Formula  Space group  Theory  Result
ScZrMoO6  P42nm  r²SCAN+U  size of the Zr NMR quadrupolar coupling C_Q 39.0 MHz; highest pure quadrupole resonance frequency of zirconium 11.3 MHz; EFG tensor eigenvalue V_zz for Mo 6.19 ×10²¹ V/m²; (V_xx − V_yy)/V_zz at the Mo site 0.58; size of the Mo NMR quadrupolar coupling C_Q 3.29 MHz; highest pure quadrupole resonance frequency of molybdenum 0.933 MHz
GaAuCaSr  Amm2, No. 38  DFT-r2SCAN  size of the Ca NMR quadrupolar coupling C_Q 1.11 MHz; highest pure quadrupole resonance frequency of calcium 0.228 MHz; EFG tensor eigenvalue V_zz for Ga 4.26 ×10²¹ V/m²; (V_xx − V_yy)/V_zz at the Ga site 0.31; size of the Ga NMR quadrupolar coupling C_Q 17.6 MHz; highest pure quadrupole resonance frequency of gallium 8.96 MHz
Cs2US2Cl4  C2/m  r²SCAN+rVV10  size of the Cl NMR quadrupolar coupling C_Q 10.2 MHz; highest pure quadrupole resonance frequency of chlorine 5.74 MHz
Ti₂CrS₄  C2/m, No. 12  DFT-r2SCAN  size of the Ti NMR quadrupolar coupling C_Q 14.4 MHz; highest pure quadrupole resonance frequency of titanium 3.07 MHz
Ag4ZnIn  C2/m  DFT-r2SCAN  size of the In NMR quadrupolar coupling C_Q 94.6 MHz; highest pure quadrupole resonance frequency of indium 15.7 MHz
Ga₃Mg₆Sr₂  P6̄2m, No. 189  DFT-r2SCAN  size of the Ga NMR quadrupolar coupling C_Q 10.6 MHz; highest pure quadrupole resonance frequency of gallium 5.79 MHz
Sr₂KAtO₆  R3̄, No. 148  DFT-r2SCAN  size of the Sr NMR quadrupolar coupling C_Q 51.7 MHz; highest pure quadrupole resonance frequency of strontium 8.61 MHz; EFG tensor eigenvalue V_zz for At -2.19 ×10²¹ V/m²; (V_xx − V_yy)/V_zz at the At site 0.00; EFG tensor eigenvalue V_zz for O 13.7 ×10²¹ V/m²; (V_xx − V_yy)/V_zz at the O site 0.13
Ga₂Zn₂Ca  I4/mmm, No. 139  DFT-r2SCAN  size of the Zn NMR quadrupolar coupling C_Q 5.05 MHz; highest pure quadrupole resonance frequency of zinc 1.51 MHz; EFG tensor eigenvalue V_zz for Ga -0.21 ×10²¹ V/m²; (V_xx − V_yy)/V_zz at the Ga site 0.00; size of the Ga NMR quadrupolar coupling C_Q 0.856 MHz; highest pure quadrupole resonance frequency of gallium 0.428 MHz
ZrK₂Se₂S  C2/c, No. 15  r²SCAN+rVV10  size of the Zr NMR quadrupolar coupling C_Q 8.19 MHz; highest pure quadrupole resonance frequency of zirconium 2.25 MHz; EFG tensor eigenvalue V_zz for Se 1.90 ×10²¹ V/m²; (V_xx − V_yy)/V_zz at the Se site 0.57; EFG tensor eigenvalue V_zz for S -2.11 ×10²¹ V/m²; (V_xx − V_yy)/V_zz at the S site 0.85
C8H8ClN3O5Ru  P-1  r²SCAN+rVV10  size of the Cl NMR quadrupolar coupling C_Q 30.1 MHz; highest pure quadrupole resonance frequency of chlorine 15.1 MHz
In₂SrSe₄  Cccm, No. 66  r²SCAN+rVV10  size of the In NMR quadrupolar coupling C_Q 135 MHz; highest pure quadrupole resonance frequency of indium 21.8 MHz
Sc4HfZr3N8  R-3m  DFT-r2SCAN  size of the Zr NMR quadrupolar coupling C_Q 1.87 MHz; highest pure quadrupole resonance frequency of zirconium 0.498 MHz
Ga₂MgSr₃  P4/mmm, No. 123  DFT-r2SCAN  size of the Ga NMR quadrupolar coupling C_Q 3.00 MHz; highest pure quadrupole resonance frequency of gallium 1.50 MHz
U2Co2Al  P4/mbm  DFT-r2SCAN  size of the Al NMR quadrupolar coupling C_Q 5.97 MHz; highest pure quadrupole resonance frequency of aluminum 1.79 MHz
Zr4AsN2S  P-6m2  DFT-r2SCAN  size of the N NMR quadrupolar coupling C_Q 0.031 MHz; highest pure quadrupole resonance frequency of nitrogen 0.023 MHz; EFG tensor eigenvalue V_zz for S 2.96 ×10²¹ V/m²; (V_xx − V_yy)/V_zz at the S site 0.00; size of the S NMR quadrupolar coupling C_Q 4.97 MHz; highest pure quadrupole resonance frequency of sulfur 2.49 MHz
VSrKO₄  Pnma, No. 62  DFT-r2SCAN  size of the Sr NMR quadrupolar coupling C_Q 49.6 MHz; highest pure quadrupole resonance frequency of strontium 7.60 MHz; EFG tensor eigenvalue V_zz for V 1.05 ×10²¹ V/m²; (V_xx − V_yy)/V_zz at the V site 0.16; size of the V NMR quadrupolar coupling C_Q 1.32 MHz; highest pure quadrupole resonance frequency of vanadium 0.281 MHz
ScMnLa₂S₆  P2₁/c, No. 14  DFT-r2SCAN  size of the Mn NMR quadrupolar coupling C_Q 16.2 MHz; highest pure quadrupole resonance frequency of manganese 4.36 MHz; EFG tensor eigenvalue V_zz for Sc -3.79 ×10²¹ V/m²; (V_xx − V_yy)/V_zz at the Sc site 0.97; size of the Sc NMR quadrupolar coupling C_Q 20.1 MHz; highest pure quadrupole resonance frequency of scandium 3.88 MHz
C₉H₈OS  P2₁2₁2₁, No. 19  r²SCAN+rVV10  size of the S NMR quadrupolar coupling C_Q 31.8 MHz; highest pure quadrupole resonance frequency of sulfur 16.1 MHz
MnLiGeO₄  Imma, No. 74  r²SCAN+U  size of the Mn NMR quadrupolar coupling C_Q 26.2 MHz; highest pure quadrupole resonance frequency of manganese 7.04 MHz; EFG tensor eigenvalue V_zz for Ge 4.87 ×10²¹ V/m²; (V_xx − V_yy)/V_zz at the Ge site 0.83; size of the Ge NMR quadrupolar coupling C_Q 23.1 MHz; highest pure quadrupole resonance frequency of germanium 3.62 MHz
PdMg₂Ca₈  C2/m, No. 12  DFT-r2SCAN  size of the Pd NMR quadrupolar coupling C_Q 149 MHz; highest pure quadrupole resonance frequency of palladium 44.4 MHz
Mn₄Be₃Ge₃O₁₂Se  P4̄3n, No. 218  r²SCAN+U  size of the Mn NMR quadrupolar coupling C_Q 3.68 MHz; highest pure quadrupole resonance frequency of manganese 1.10 MHz; EFG tensor eigenvalue V_zz for Ge 0.75 ×10²¹ V/m²; (V_xx − V_yy)/V_zz at the Ge site 0.00; size of the Ge NMR quadrupolar coupling C_Q 3.57 MHz; highest pure quadrupole resonance frequency of germanium 0.595 MHz
MgV2O5  Cmcm  r²SCAN+U  size of the V NMR quadrupolar coupling C_Q 9.90 MHz; highest pure quadrupole resonance frequency of vanadium 2.12 MHz
SrCaIrSi  R3m  r²SCAN+rVV10  size of the Ca NMR quadrupolar coupling C_Q 0.195 MHz; highest pure quadrupole resonance frequency of calcium 0.042 MHz; EFG tensor eigenvalue V_zz for Si 5.05 ×10²¹ V/m²; (V_xx − V_yy)/V_zz at the Si site 0.00
Ca3Hf2NbN6  C2/m  DFT-r2SCAN  size of the Nb NMR quadrupolar coupling C_Q 7.71 MHz; highest pure quadrupole resonance frequency of niobium 1.28 MHz